Simulation summary

[harmonic transition-state theory on r2SCAN+rVV10//rev-vdW-DF2] reaction Ru(cod)(CO)3* → Ru(cyclo[CCH2CH2CHCHCH2CH2CH])(CO)3* + H* on Ru(0001) precovered with 10.1 H per nm², 1.59 nm² cell, cod: 1,5-cyclooctadiene (remark: the same calculation in rev-vdW-DF2 missed its lab check on clean surfaces' barriers; the barrier may be far too high, as the path may not begin at the reactant's lowest pose; the search may have missed a lower arrangement of the layer; only an estimate, as no saddle converged; may be too fast, as any rise to the separated fragments isn't counted): log10 of the reactive uptake coefficient at 300 °C, excluding site blocking by the layer = 0.0
[harmonic transition-state theory on r2SCAN+rVV10//rev-vdW-DF2] CH3CH2I* dissociation to CH3CHI* + H* on PF3/Mo(110) with 3.6 PF3 species/nm², slab cell with a surface area of 1.12 nm² (remark: the same calculation in rev-vdW-DF2 missed its lab check on clean surfaces' barriers; the path may rise further; any barrier to entering the layer is left out; only an estimate, as no saddle converged; further bonds break past the saddle): log10 of the reactive uptake coefficient at 300 °C, excluding site blocking by the layer = -0.1
[harmonic transition-state theory on r2SCAN+rVV10//rev-vdW-DF2] CH3CH2OH* → CH3CH2O* + H*, Rh(111), 2.5 Me-amd nm⁻² precoverage, 1.57 nm² cell, Me-amd: N,N'-dimethylacetamidinate (remark: the same calculation in rev-vdW-DF2 missed its lab check on clean surfaces' barriers; any barrier to entering the layer is left out; the slab's lower magnetic state isn't used): log10 of the reactive uptake coefficient at 300 °C, excluding site blocking by the layer = -0.7
[harmonic transition-state theory on RPBE//rev-vdW-DF2] CH3CH2OH* dissociation to CH2CH2OH* + H* on CO/Ir(111) with 7.8 CO species/nm², slab cell with a surface area of 1.03 nm² (remark: the barrier may be too high, as the path starts above the reactants' lowest state; the layer rearranges into a higher form than its reference, and a lower one may exist): log10 of the reactive uptake coefficient at 300 °C, excluding site blocking by the layer = -25.7